According to DFT-PBEsol, PdNiGe$_{2}$ in P2$_{1}$/m (+1% (001) biaxial strain) has a maximum first-shell Ni–neighbour separation r$_{max}$ of 2.913 angstrom and a strain perpendicular to the (001) plane of -1.212 %.